{"compound": "Sc3CoAl3Sn2", "space_group": "P-62m", "method": "vdW-DF3-opt1", "N(E) within ~0.2 eV of E_F [states/eV per atom]": 0.378}
{"compound": "NbAu2Zn3(110) surface", "space_group": "P4/mmm", "system": "8.1 Å film", "method": "DFT (PBEsol)", "N(E) within ~0.2 eV of E_F [states/eV per atom]": 0.421}
{"compound": "CaAgGe2", "space_group": "P21/m", "method": "r2SCAN+SOC", "N(E) within ~0.2 eV of E_F [states/eV per atom]": 0.240}
{"compound": "LaIrSn(10-10) surface", "space_group": "P-62m", "system": "6.4 Å film", "method": "DFT (PBEsol)", "N(E) within ~0.2 eV of E_F [states/eV per atom]": 0.781}
{"compound": "PtPd5(010) surface", "space_group": "C2/m", "system": "4.1 Å film", "method": "DFT (r2SCAN)", "N(E) within ~0.2 eV of E_F [states/eV per atom]": 2.502}
{"compound": "MnCo4Ge6", "space_group": "I-42m", "system": "(001) surface, 4.3 Å film", "method": "HISS", "N(E) within ~0.2 eV of E_F [states/eV per atom]": 0.202, "spin polarization near the Fermi level [%]": 16.58, "maximum site-projected spin moment [Bohr magnetons]": 4.677}
{"compound": "PdBiAs(001) surface", "space_group": "P213", "system": "6.3 Å film", "method": "DFT (r2SCAN)", "remark": "doubtful", "N(E) within ~0.2 eV of E_F [states/eV per atom]": 0.398}
{"compound": "Sc2TiZn3(110) surface", "space_group": "P4/mmm", "system": "9.1 Å film", "method": "hybrid DFT (HSE06)", "N(E) within ~0.2 eV of E_F [states/eV per atom]": 0.877}